Simulation summary

r²SCAN run on LaCuAlGe2 (I-4m2) finished: absorption of a small sphere in water (400 to 700 nm) = 13 μm²/μm³, absorption of a small sphere in water (700 to 1350 nm) = 5.2 μm²/μm³
r2SCAN shifted to the HSE06 gap run on Mg2ScTaN4 (P2/m, No. 10) finished: calculated onset above band gap = 1.08 eV, onset of direct absorption at 10 per μm = 3.08 eV, direct absorption at 589 nm = 0.67 per μm, efficiency of an ideal solar cell 0.5 μm thick by direct absorption = 14.9 %
r²SCAN run on La3RuGa2 (Pnma) finished: nearest neighbours (La–Ru) = 2.63 Å, nearest neighbours (Ru–Ga) = 2.65 Å
r2SCAN+rVV10 run on Cs2KTlCl6 (Fm-3m, No. 225) finished: formation energy = -1.84 eV per atom